Computed values

Crystal & Space group & Method & ΔH_f [eV atom⁻¹] \\
\hline
potassium lanthanum protactinium selenide (K₂La₂PaSe₆) & C2/m & r2SCAN+rVV10 & -1.95 \\
NbV₂Ga₄ intermetallic & I4/mmm & r2SCAN meta-GGA & -0.34 \\
Hf6BSb2 & P-62m & r2SCAN meta-GGA & -0.57 \\
FePt₁₅Zn₄ intermetallic & P4/mmm & r2SCAN meta-GGA & -0.36 \\
rubidium silver zinc fluoride (RbAg₂ZnF₅) & Immm & r2SCAN meta-GGA & -2.04 \\
HfCoRuSn intermetallic & F4̄3m & r2SCAN meta-GGA & -0.47 \\
Sr₂Pt₂Sn₃ intermetallic & C2/m & r2SCAN meta-GGA & -0.75 \\
barium manganese iron fluoride (BaMnFeF₇) & Cc & r2SCAN+U & -3.23 \\
SbAs₃ & R3̄m & r2SCAN+rVV10 & 0.01 \\
Zr₅Mn₄Pt intermetallic & P4/mmm & r2SCAN meta-GGA & -0.22 \\
Pd₃Au₂Bi intermetallic & P3̄m1 & r2SCAN meta-GGA & -0.17 \\
ScPd₅Al₂ intermetallic & I4/mmm & r2SCAN meta-GGA & -0.94 \\
LaMg₂Ga₆ intermetallic & P6/mmm & r2SCAN meta-GGA & -0.28 \\
In2MoTeO8 & Cmmm & r2SCAN meta-GGA & -1.67 \\
FeThF6 & I4/mmm & r2SCAN+U & -3.63 \\
Sc2PtAu & Amm2 & r2SCAN meta-GGA & -1.07 \\